DFT results

hydroxyl-terminated bixbyite In2O3(111) with 3.4 bridging OH groups per square nanometer, surface In atom (bonded to 5 O; 1.5 Å below the adsorbate-free surface's top heavy atom) beside the adsorbed product of the step O-H* + HfCl4 → O-HfCl3* + HCl, adsorbed at a surface density of 0.56 × 10¹⁴ per cm² / HSE06 ΔSCF on r²SCAN+rVV10 geometries (remark: its lab check passed, but had no case like this; the product may have lower forms) / In 3d5/2 binding energy shift relative to the substrate peak 0.55 eV
a-InGaZnO4 (6.9 OH/nm²), surface In atom (bonded to 4 O, and to Cl of the adsorbate; 1.3 Å below the adsorbate-free surface's top heavy atom) beside reacted SiMe3Cl (split into C3H9Si (on O) and Cl (on In)), adsorbed at a surface density of 0.86 × 10¹⁴ per cm² / HSE06 ΔSCF on r²SCAN+rVV10 geometries (remark: its lab check passed, but had no case like this; one small patch, and a learned potential made the glass; the surface is metastable, as it has a lower form; other products may be lower) / In 3d5/2 binding energy shift relative to the substrate peak 0.75 eV